When the etch step (*O)3Sn(OH) + HF(g) → (*O)3SnF + H2O(g) (HF replacing OH; Sn in place of the reacting Si atom) on α-cristobalite SiO2(101) with 4.9 single silanols per nm² (1.63 nm² cell) is calculated with HSE06-D3(BJ)//r2SCAN+rVV10 with a CCSD(T) cluster correction (remark: not checked against measurements), the ΔE (separated reactants → separated products) is -0.08 eV, the reaction energy before product desorption (relative to isolated reactants) is -0.77 eV and the energy required to desorb the volatile reaction product is 0.69 eV.
When the reaction Al(CH3)3* + MoOF4* → Al(CH3)3F* + MoOF3* on Mo(110) is calculated with RPBE//rev-vdW-DF2 (remark: this method puts whole depositions too far uphill), the reaction energy relative to isolated adsorbed species, without coadsorbate interactions is -0.82 eV.